First-principles data

[RS-DDH] CsKS (R-3m): computed electronic band gap = 4.0 eV
[r2SCAN] Mg2Y3Al (P-3m1): computed electronic band gap = 0.0 eV